According to RPA, on RPBE's structures, the (101) surface of L10 FeNi (sites: 2) has an adsorption energy of CO in the random phase approximation of -0.86 eV.